Ti2VSe3Te3 [P3m1] / PBE / total magnetic moment per atom 0.12 Bohr magnetons per atom